Calculated properties

Task: estimate the r²SCAN result for LaIrAs (I41md).
Answer: 5d-projected electron count per La site in the occupied bands 2.0, centre of gravity of the occupied La 5d states with respect to the Fermi energy -2.80 eV, 4f-projected electron count per La site in the occupied bands 0.2, centre of gravity of the occupied La 4f states with respect to the Fermi energy -1.77 eV, 5d-projected electron count per Ir site in the occupied bands 8.1 and centre of gravity of the occupied Ir 5d states with respect to the Fermi energy -2.50 eV

Q: What does r2SCAN+U give for RbBa2Mn2F11 (I4/mmm)?
A: The separation of the two highest valence bands in the VBM spin channel is 0.00 eV.